Computed values

MgCd2ZnTe4 (space group Cm, monoclinic) (-2% biaxial strain in the (001) plane) was studied in DFT (PBE), where its calculated energy band gap equals 1.00 eV.

Within SevenNet-l3i5 (machine-learned potential), L12 ScAl3 (space group Pm-3m) is found to have a B0 of 84 GPa. In experiments on it, the bulk modulus is 99 GPa (L1_2, 298 K).